First-principles data

formula & space group & system & theory & remark & result & expt. \\
\hline
interstitial Mg in amorphous Na$_{2}$Si$_{2}$O$_{5}$ & - & most stable site in each amorphous cell, cell-averaged & PBEsol on r²SCAN geometries & not checked against measurements; a learned potential made the glass; a charge between them is left out, as it didn't stay on the guest & (2+/0) level relative to the valence band maximum 3.15 eV & - \\
zinc-blende GaP & F-43m & Ir on Ga's site & r²SCAN with HSE06 band edges & spin-orbit coupling matters here, and is left out; less sure for a partly filled d or f shell & (+/0) level relative to the valence band maximum 0.63 eV; (+/0) level's depth below the conduction band minimum 1.63 eV; (0/-) level relative to the valence band maximum 1.35 eV; (0/-) level's depth below the conduction band minimum 0.90 eV; (-/2-) level relative to the valence band maximum 1.77 eV; (-/2-) level's depth below the conduction band minimum 0.48 eV & - \\
wurtzite zinc(II) oxide & P6$_{3}$mc, no. 186 & As atom occupying an O lattice site, spin-polarized, total moment 1 μB at charge state 0 and 0 μB at charge state -1 & HISS & this method missed its lab check & (0/-) level relative to the valence band maximum 2.51 eV; (0/-) level's depth below the conduction band minimum 0.95 eV & ZnO (P63mc): defect level above the valence band = 164 meV (for As, As-related acceptor, deeper of two, photoluminescence) \\
monoclinic hafnium dioxide & - & Mg atom occupying a Hf lattice site paired with a Sn atom occupying a Hf lattice site, lowest-energy configuration for each charge state & DD-r²SCAN & the pair may not be bound; its two charges lie on unlike sites or axes; not checked against measurements & (2-/4-) level relative to the valence band maximum 5.47 eV; d(E$_{T}$ − E$_{V}$)/dp, -2/-4 level 57 meV/GPa; pressure coefficient of the depth of the (-2/-4) charge transition level below the conduction band edge -49 meV/GPa & - \\
interstitial La in amorphous MgSiO$_{3}$ & - & most stable site in each amorphous cell, cell-averaged & DFT-r2SCAN & not checked against measurements; a learned potential made the glass; charge or spin leaves the guest in some cells & (+/0) level relative to the valence band maximum 4.35 eV & - \\
interstitial O in amorphous In-Ga-Zn-O with an In:Ga:Zn atomic ratio of 5:1:3 & - & site whose relaxed q = 0 state is a peroxy group, bonds in Å: first O to Zn 1.97 and In 2.35, second O to In 2.11 and 2.16 & DFT-r2SCAN & a learned potential made the glass; not checked against measurements, and a related check on crystals missed; one site in one model & (0/2-) level relative to the valence band maximum 0.37 eV & - \\
sapphire (aluminium oxide) & - & Te atom occupying an O lattice site, spin-polarized, total moment 1 μB at charge state -1 and 0 μB at charge state -2 & DFT-HSE06 & one charge is never the lowest (negative U) & (-/2-) level relative to the valence band maximum 7.64 eV; (-/2-) level's depth below the conduction band minimum 0.47 eV & - \\
InAlP2 & P-4m2 & Re on Al's site & DFT-HSE06 & spin-orbit coupling matters here, and is left out; less sure for a partly filled d or f shell; a charge may not be stable & (2+/+) level relative to the valence band maximum 0.20 eV; (2+/+) level's depth below the conduction band minimum 2.07 eV & - \\
luzonite-type Ga$_{3}$AlAs$_{4}$ & - & Ge atom occupying an As lattice site, ordered phase of the alloy & DD-RSH-CAM & may be too deep; this method missed its lab check & (0/-) level relative to the valence band maximum 0.35 eV; (0/-) level's depth below the conduction band minimum 1.55 eV & - \\
sp²-bonded amorphous BN with a single Y interstitial & - & most stable site in each amorphous cell, cell-averaged & DFT-r2SCAN & not checked against measurements; the glass is a bond-switching model; a charge between them is left out, as it didn't stay on the guest & (3+/+) level relative to the valence band maximum 0.45 eV & - \\
ZrSiO4 & I41/amd & C on O's site & DFT-HSE06 & an unsure finite-size correction; the host's gap may be too narrow & (6+/4+) level relative to the valence band maximum 1.50 eV; (6+/4+) level's depth below the conduction band minimum 4.96 eV & - \\
zinc-blende cadmium(II) telluride & - & P atom occupying a Cd lattice site & DD-RSH-CAM & spin-orbit coupling matters here, and is left out; a lower state may be missing & (+/0) level relative to the valence band maximum 1.34 eV; (+/0) level's depth below the conduction band minimum 0.63 eV; (0/-) level relative to the valence band maximum 1.79 eV; (0/-) level's depth below the conduction band minimum 0.17 eV & CdTe (F-43m): defect level above the valence band = 0.32 eV (for P, deep hole trap P1 specific to P doping, not the shallow acceptor; emission activation energy, p-type, DLTS), defect level above the valence band = 68.2 meV (for P, acceptor, photoluminescence) \\
C-type lanthanum(III) oxide & - & B atom occupying an O lattice site & DD-RSH-CAM & r2SCAN misplaces the host's 4f levels; the host's gap may be too wide & (4+/2+) level relative to the valence band maximum 4.47 eV; (4+/2+) level's depth below the conduction band minimum 1.74 eV; (2+/+) level relative to the valence band maximum 4.99 eV; (2+/+) level's depth below the conduction band minimum 1.23 eV; (+/-) level relative to the valence band maximum 5.25 eV; (+/-) level's depth below the conduction band minimum 0.97 eV & - \\
wurtzite gallium(III) nitride & - & F atom occupying a N lattice site paired with a Ge atom occupying a Ga lattice site, lowest-energy configuration for each charge state & DFT-HSE06 & the pair may not be bound; not checked against measurements & (3+/+) level relative to the valence band maximum 1.48 eV; d(E$_{T}$ − E$_{V}$)/dp, +3/+1 level -10 meV/GPa; pressure coefficient of the depth of the (+3/+1) charge transition level below the conduction band edge 48 meV/GPa & - \\
one extra Y atom in carbon-doped silicon oxide (SiCOH) with a 1:3 methyl-to-Si ratio & - & most stable site in each amorphous cell, cell-averaged & HSE06 on r²SCAN geometries & not checked against measurements; the glass is a bond-switching model & (2+/+) level relative to the valence band maximum 2.38 eV; (+/0) level relative to the valence band maximum 5.35 eV & - \\
diamond cubic Si & Fd-3m & Sb on Si's site next to Zn on Si's site, in its lowest form at each charge & DFT-r2SCAN & - & (0/-) level relative to the valence band maximum 0.16 eV; d(E$_{T}$ − E$_{V}$)/dp, 0/-1 level -3 meV/GPa; pressure coefficient of the depth of the (0/-1) charge transition level below the conduction band edge -14 meV/GPa & - \\
MgZnSe$_{2}$ & P$\bar{4}$m2, no. 115 & As interstitial, ordered phase of the alloy & r²SCAN+rVV10 with HSE06 band edges & a lower state may be missing; the host's gap may be too narrow & (+/0) level relative to the valence band maximum 1.55 eV; (+/0) level's depth below the conduction band minimum 1.39 eV; (0/-) level relative to the valence band maximum 1.98 eV; (0/-) level's depth below the conduction band minimum 0.96 eV & - \\
HfZrO4 & Pc & Ta on Hf's site next to a vacancy of O, an ordered alloy, in its lowest form at each charge & DD-r²SCAN & not checked against measurements & (+/0) level relative to the valence band maximum 4.91 eV; d(E$_{T}$ − E$_{V}$)/dp, +1/0 level 11 meV/GPa; pressure coefficient of the depth of the (+1/0) charge transition level below the conduction band edge 3 meV/GPa & - \\
4H-carborundum & P6$_{3}$mc, no. 186 & Ge atom occupying a Si lattice site paired with a H interstitial, at a cubic (k) Si lattice site, total spin moment 1 μB in the 0 charge state and 0 μB in the -1 charge state & DFT-HSE06 & one charge is never the lowest (negative U); the pair isn't bound at some charges & (0/-) level relative to the valence band maximum 1.22 eV; (0/-) level's depth below the conduction band minimum 1.92 eV & - \\
paraguanajuatite (bismuth triselenide) & - & Zn interstitial & HSE06 + a hydrogenic model with r²SCAN's band mass & a lower state may be missing; spin-orbit coupling matters here, and is left out; this method missed its lab check & (2+/+) level relative to the valence band maximum 0.84 eV; (2+/+) level's depth below the conduction band minimum 0.00 eV; (+/0) level relative to the valence band maximum 0.84 eV; (+/0) level's depth below the conduction band minimum 0.00 eV & - \\
substrate-free 1L 2H-MoSe$_{2}$ with one B adatom & - & - & dielectric-dependent range-separated hybrid r²SCAN & the same atoms are lower as another defect; such values missed their lab check & (0/-) level relative to the valence band maximum 2.03 eV; (0/-) level's depth below the conduction band minimum 0.41 eV; position of the 0/-1 defect transition level relative to E$_{vac}$ -3.96 eV & - \\
interstitial Pd in amorphous HfO$_{2}$ & - & most stable site in each amorphous cell, cell-averaged & DD-PBE0 on r²SCAN geometries & not checked against measurements; a learned potential made the glass; an electronic state is unsure & (0/-) level relative to the valence band maximum 4.93 eV & - \\
C & Fd-3m & Pt on C's site, net spin 3 μB at charge -1 and 2 μB at charge -2 & DFT-HSE06 & - & (-/2-) level relative to the valence band maximum 5.24 eV; (-/2-) level's depth below the conduction band minimum 0.05 eV & - \\
Ga7AlAs8 & F-43m & Ge on Ga's site, an ordered alloy, on the 4a site with 4 As neighbours at a mean 2.46 Å & r²SCAN with HSE06 band edges + a hydrogenic model with r²SCAN's band mass & spin-orbit coupling matters here, and is left out; this method missed its lab check & (+/0) level relative to the valence band maximum 1.48 eV; (+/0) level's depth below the conduction band minimum 0.01 eV & - \\
sphalerite (zinc(II) sulfide) & - & Ta interstitial & r²SCAN with HSE06 band edges & a lower state may be missing; spin-orbit coupling matters here, and is left out; less sure for a partly filled d or f shell; a charge may not be stable; an unsure finite-size correction; the host's gap may be too narrow & (5+/4+) level relative to the valence band maximum 0.15 eV; (5+/4+) level's depth below the conduction band minimum 3.23 eV; (4+/3+) level relative to the valence band maximum 0.20 eV; (4+/3+) level's depth below the conduction band minimum 3.18 eV & - \\
GaAl$_{3}$P$_{4}$ & P$\bar{4}$3m, no. 215 & Li atom occupying a Ga lattice site, ordered phase of the alloy & DD-RSH-CAM & not converged with the cell's size & (0/-) level relative to the valence band maximum 0.59 eV; (0/-) level's depth below the conduction band minimum 1.87 eV; (-/2-) level relative to the valence band maximum 0.93 eV; (-/2-) level's depth below the conduction band minimum 1.53 eV & - \\
interstitial Mn atom in OSG (SiCOH) with two methyl groups per three Si atoms & - & most stable site in each amorphous cell, cell-averaged & PBEsol on r²SCAN geometries & not checked against measurements; the glass is a bond-switching model; this method may prefer other sites & (2+/+) level relative to the valence band maximum 2.66 eV; (+/0) level relative to the valence band maximum 2.72 eV & - \\
rhombohedral LN & R3c, no. 161 & Fe atom occupying a Nb lattice site & r²SCAN with HSE06 band edges & less sure for a partly filled d or f shell; an unsure finite-size correction; the host's gap is unsure; this method missed its lab check & (6+/4+) level relative to the valence band maximum 0.98 eV; (6+/4+) level's depth below the conduction band minimum 4.05 eV & - \\
α-quartz silicon dioxide & - & Sn atom occupying a Si lattice site paired with a Na interstitial, lowest-energy configuration for each charge state & DFT-r2SCAN & not checked against measurements & (+/0) level relative to the valence band maximum 3.91 eV & - \\
beta-trisilicon tetranitride & P6$_{3}$/m, no. 176 & Mg atom occupying a Si lattice site paired with Si on the N site, 3-fold Si-coordinated N site, mean distance 1.74 Å, total magnetic moment 0 μB for q = +3 and 1 μB for q = +2 & DD-r²SCAN & it has rearranged away from the named sites & (3+/2+) level relative to the valence band maximum 2.92 eV; (3+/2+) level's depth below the conduction band minimum 4.03 eV & - \\
wurtzite aluminium nitride & P6$_{3}$mc, no. 186 & P atom occupying a N lattice site, spin-polarized, total moment 1 μB at charge state +1 and 0 μB at charge state 0 & DD-r²SCAN & - & (+/0) level relative to the valence band maximum 1.40 eV; (+/0) level's depth below the conduction band minimum 5.25 eV & - \\
an adatom of K on free-standing monolayer GaSe & - & - & DFT-HSE06 & a shallow level, mostly set by the cell's size; depends on the cell's size; such values missed their lab check & (+/0) level relative to the valence band maximum 2.46 eV; (+/0) level's depth below the conduction band minimum 0.39 eV; position of the +1/0 defect transition level relative to E$_{vac}$ -3.85 eV & - \\